Crystal, Symmetry, Case, Functional, Calculated band-gap energy [eV]
K2HfH6, "P-62m, No. 189", -, revTPSS, 4.23
Au2Cu8Ge, -, "slab cut parallel to the (100) plane, ≈13-Å-thick layer with the outermost Au substituted by Ag, indices in the ordered crystal's lattice basis", HSE06, 0.00
(010)-oriented RaSrCdSb2 surface, "Cmc2_1, No. 36", 9.4 Å slab, HISS, 1.01
(11-20)-oriented Ti4InGeC2 surface, "P-6m2, No. 187", 6.2 Å slab, N12, 0.00
CaY2Se4, "Imma, No. 74", -, HSE06, 1.93
MgCd2STe2, P3m1, "(11-20) surface, 6.6 Å film", LDA, 1.84
La2Ni2Ag, "P4/mbm, No. 127", -, HISS, 0.00
(100)-oriented MgHgSe2 surface, "Pna2_1, No. 33", 14.8 Å slab, PBEsol, 1.19
PtTeSe4, "P-1, No. 2", "two-dimensional crystal, 3-layer", HSEsol, 0.65
Cs2TlAs, Amm2, "(010) surface, 11.2 Å film", HSE06, 0.56
PbTe, -, "slab cut parallel to the (11-20) plane, film thickness ~11 Å", HSE06, 0.17
Ag2SeO4, Fddd, "(001) surface, 9.4 Å film", HISS, 3.54